Simulation summary

C₂Cl₆Zn (No. 14), at 2 gigapascals; rVV10 (remark: doubtful); directional harmonic mean hole mass ⟨1/mh*⟩⁻¹: 1.376 m0
Al₇NAs₆ (No. 160); r²SCAN; theoretical density: 3.688 g/cm³; average nearest-neighbor distance ⟨dNN⟩: 2.331 angstrom; a-axis length: 3.902 angstrom; c-axis lattice parameter: 66.84 angstrom; mean first-shell distance at the Al site: 2.387 angstrom
GaAl4N5 (I-4), +3% uniaxial strain along [110], other dimensions held; G0W0+BSE; refractive index at λ = 589 nm from the Bethe–Salpeter equation: 2.278
scandium titanium nitride (ScTiN₂) (No. 123); r²SCAN; mean atomic volume: 10.4 Å^3/atom